DFT results

[scalar-relativistic r2SCAN] an isolated pair of neutral Ar and Cd atoms, lowest electronic state found, spin-unrestricted (remark: spin-contaminated, so the true ground state's may differ): net number of unpaired spins (0.4 Å apart) = 0.00
[scalar-relativistic MP2] isolated system of one neutral indium atom and one neutral barium atom, lowest-lying state found, unrestricted orbitals (remark: unlike r2SCAN's): net number of unpaired spins (0.6 Å apart) = 3, net number of unpaired spins (0.9 Å apart) = 3
[scalar-relativistic CCSD(T)] isolated system of one neutral calcium atom and one neutral rhenium atom, lowest-lying state found, unrestricted orbitals (remark: unlike r2SCAN's): net number of unpaired spins (2.4 Å apart) = 5
[scalar-relativistic PBE0] an isolated pair of neutral N and Hf atoms, lowest electronic state found, spin-unrestricted (remark: unlike r2SCAN's): net number of unpaired spins (0.8 Å apart) = 1
[scalar-relativistic r2SCAN] isolated system of one neutral nickel atom and one neutral mercury atom, lowest-lying state found, unrestricted orbitals: net number of unpaired spins (1.4 Å apart) = 0.00, net number of unpaired spins (1.5 Å apart) = 0.00, net number of unpaired spins (1.6 Å apart) = 0.00, net number of unpaired spins (2 Å apart) = 2, net number of unpaired spins (2.2 Å apart) = 2, net number of unpaired spins (2.4 Å apart) = 2
[scalar-relativistic r2SCAN] isolated system of one neutral argon atom and one neutral niobium atom, lowest-lying state found, unrestricted orbitals: net number of unpaired spins (2 Å apart) = 5, net number of unpaired spins (2.2 Å apart) = 5, net number of unpaired spins (2.4 Å apart) = 5, net number of unpaired spins (2.6 Å apart) = 5, net number of unpaired spins (2.8 Å apart) = 5
[scalar-relativistic r2SCAN] isolated system of one neutral scandium atom and one neutral lead atom, lowest-lying state found, unrestricted orbitals: net number of unpaired spins (1.3 Å apart) = 1, net number of unpaired spins (1.4 Å apart) = 1, net number of unpaired spins (1.5 Å apart) = 1, net number of unpaired spins (1.6 Å apart) = 1, net number of unpaired spins (1.8 Å apart) = 1, net number of unpaired spins (2 Å apart) = 1